First-principles data

With HSE06, we obtain for Cu16 Gd7 O32 Ta1 in No. 5 (remark: the magnetic order is undecided) a site magnetic moment (max.) of 6.90 Bohr magnetons, a μ_0M of 1.12 T and a FM stabilisation energy against the most favourable competing order of 0.0 meV per magnetic atom.
With r²SCAN, we obtain for Ir1 Mg1 O4 in No. 14 a G of 78 GPa and a Young's modulus of 204 GPa.
Calculations on the (121) surface of RuSO4 in Cmcm with r²SCAN yield an E_surf of 0.50 J/m².
Calculations on the (310) facet of Hf2 N4 Si1 in No. 227 with r²SCAN yield an E_surf of 1.45 J/m².
Calculations on K2 O15 Zr7 in No. 146 with a learned potential, on a structure that the potential relaxed and DFT didn't yield a mean atomic volume of the structure optimised with a machine-learned potential and not with DFT of 13.40 Å3/atom, a ΔE_f with both energy and relaxation from an ML potential instead of DFT of -3.478 eV per atom and a ΔE_MLIP vs. competing phases (MLIP-relaxed, not DFT-relaxed) of 80 meV/atom.
With r2SCAN+rVV10, we obtain for F1 Nd1 Te1 in No. 129 an atomic volume of 22.1 Å3/atom.
Calculations on Bi4PtTe3 in R-3m with r2SCAN+D4 yield a G of 18 GPa and a Young's modulus of 46 GPa.
With r2SCAN+rVV10, we obtain for Be3 Ca1 O5 Sr1 in No. 143 an atomic volume of 11.8 Å3/atom.